Calculated properties

Q: What does r²SCAN+rVV10//rev-vdW-DF2 give for HCHO* → HCO* + H* on Ru(0001) at a precoverage of 1.3 COD per nm² (1.59 nm² cell, cod: 1,5-cyclooctadiene) (remark: the same calculation in rev-vdW-DF2 missed its lab check on clean surfaces' barriers)?
A: The ETS − EIS, with the adsorbed reactant as initial state is 0.26 eV and the Ea,rev (from separately adsorbed products) is 0.67 eV.

Q: What does r²SCAN+rVV10//rev-vdW-DF2 give for the reaction Ir(acac)3* → Ir(acac)2* + acac* on Ir(111) precovered with 3.1 C2H5 per nm² (1.61 nm² cell, acac: acetylacetonate) (remark: the same calculation in rev-vdW-DF2 missed its lab check on clean surfaces' barriers; DFT didn't follow the whole path)?
A: The ETS − EIS, with the adsorbed reactant as initial state is 1.50 eV.

Q: What does rev-vdW-DF2 give for SiI2OCH(CH3)2* dissociation to SiIOCH(CH3)2* and I* on C54-phase TiSi2(131) with mixed Si/Ti termination (indexed with a < b < c) (remark: this method missed its lab check)?
A: The ETS − EIS, with the adsorbed reactant as initial state is 0.01 eV.

Task: estimate the optB88-vdW//rev-vdW-DF2 result for SiH3N(CH3)2* → N(CH3)2* + SiH3* on Si-terminated CoSi2(111) with 16.1 preadsorbed Si atoms/nm² (1.12 nm² of surface per periodic cell) (remark: the same calculation in rev-vdW-DF2 missed its lab check on clean surfaces' barriers).
Answer: ETS − EIS, with the adsorbed reactant as initial state 0.43 eV and apparent activation energy relative to the gas-phase reactant -0.39 eV

Q: What does r²SCAN+rVV10//rev-vdW-DF2 give for bond cleavage in SiF3CH3* to yield CH3* and SiF3* on the Si-terminated HfSi(210) slab (bulk cell with b < c < a) (remark: the same calculation in rev-vdW-DF2 missed its lab check)?
A: The ETS − EIS, with the adsorbed reactant as initial state is 1.03 eV and the apparent activation energy relative to the gas-phase reactant is 0.35 eV.

Q: What does RPBE//rev-vdW-DF2 give for the reaction Mo((CH3)3CN)2Cl2* → Mo((CH3)3CN)2Cl* + Cl* on Mo(110) precovered with 14.3 Zn per nm² (1.75 nm² cell) (remark: an adsorbed state may be short-lived; the reactant is unbound in this method, so this means little; the top lies below the separated reactants or products)?
A: The ETS − EIS, with the adsorbed reactant as initial state is -0.02 eV.

Task: estimate the rev-vdW-DF2 result for surface decomposition of NH2* to NH* + H* on the Al termination of NiAl(100) (remark: this method missed its lab check).
Answer: ETS − EIS, with the adsorbed reactant as initial state 1.30 eV

Q: What does r²SCAN+rVV10//rev-vdW-DF2 give for the reaction Ru(tmm)* → Ru* + tmm* on Al/Ru-terminated RuAl(110) (tmm: trimethylenemethane) (remark: the same calculation in rev-vdW-DF2 missed its lab check; the slab's lower magnetic state isn't used)?
A: The ETS − EIS, with the adsorbed reactant as initial state is 0.96 eV.

Task: estimate the rev-vdW-DF2 result for SiH2Cl2* → SiH2Cl* + Cl* over Ni/Si-terminated NiSi(111) carrying 1.9 dmap/nm² (1.54 nm² cell, dmap: 1-dimethylamino-2-propoxide) (remark: this method missed its lab check on clean surfaces' barriers; an adsorbed state may be short-lived; only a state on top of the layer, and a chemisorbed one may have been missed; the layer has a lower arrangement that the search missed; the barrier may be too high, as the path starts above the reactants' lowest state; only an estimate, as no saddle converged).
Answer: ETS − EIS, with the adsorbed reactant as initial state 0.51 eV

Q: What does optB88-vdW//rev-vdW-DF2 give for cyclo[CCH(O)CH2CH2CCHCHCH]* → CHCHCCH(O)CH2CH2CCH* on Rh(100) (remark: the same calculation in rev-vdW-DF2 missed its lab check)?
A: The ETS − EIS, with the adsorbed reactant as initial state is 0.81 eV.

Q: What does rev-vdW-DF2 give for the reaction Cu(cod)* → Cu* + cod* on Al/Cu-terminated η2-CuAl(001) (axes b < c < a) (cod: 1,5-cyclooctadiene) (remark: this method missed its lab check)?
A: The ETS − EIS, with the adsorbed reactant as initial state is 0.94 eV.

Q: What does RPBE//rev-vdW-DF2 give for the reaction SiH3Cl* → SiH3* + Cl* on Co/Si-terminated CoSi(100) precovered with 2.6 acac per nm² (1.56 nm² cell, acac: acetylacetonate) (remark: the barrier may be too high, as the path starts above the reactants' lowest state; the reactant is unbound in this method, so this means little)?
A: The ETS − EIS, with the adsorbed reactant as initial state is 0.98 eV.

Task: estimate the RPBE//rev-vdW-DF2 result for the reaction Hf(N(CH3)2)2(NH2)(Cp)* → Hf(N(CH3)2)2(Cp)* + NH2* on Hf/N-terminated HfN(100).
Answer: ETS − EIS, with the adsorbed reactant as initial state 0.79 eV

Q: What does rev-vdW-DF2 give for the reaction Si2H6* → 2 SiH3* on Ru/Si-terminated CsCl-type RuSi(110) precovered with 6.2 CO per nm² (0.97 nm² of surface per periodic cell) (remark: this method missed its lab check on clean surfaces' barriers; an adsorbate has partly split; an adsorbed state may be short-lived; it may split as it lands)?
A: The ETS − EIS, with the adsorbed reactant as initial state is 0.65 eV.

Task: estimate the r²SCAN+rVV10//rev-vdW-DF2 result for cyclo[CH2CH2CH2CH2CH2CH]* → cyclo[CH2CH2CH2CH2CHCH]* + H* on Pt(111) (remark: the same calculation in rev-vdW-DF2 missed its lab check).
Answer: ETS − EIS, with the adsorbed reactant as initial state 0.73 eV

Task: estimate the RPBE//rev-vdW-DF2 result for the elementary step SiFI* → SiF* + I* on the Si-terminated ZrSi2(021) surface, axes c < a < b.
Answer: ETS − EIS, with the adsorbed reactant as initial state 0.38 eV